## amorphous Si₃N₄ with NH₂ and NH surface densities of 4.3 and 4.3 nm⁻², etch step (*N)2(*NH)Si(NH2) + HF(g) → (*N)2(*NH)SiF + NH3(g) (HF replacing NH2), Si site with initial Si-N bond lengths of 1.71, 1.71, 1.81 and 1.85 Å, cleavage of the 1.71 Å bond, 1.16 nm² surface cell
rev-vdW-DF2//r2SCAN+rVV10 results
remark: not checked against measurements; its edge-sharing tetrahedra may be unusually reactive; one patch of a glass that a learned potential made; one site of one small amorphous model; other bonds change too; the surface is metastable, as it has a lower form
reaction energy from separated reactants to separated products: -0.88 eV
reaction energy from separated reactants to adsorbed products: -1.46 eV
E_des of the gaseous product: 0.58 eV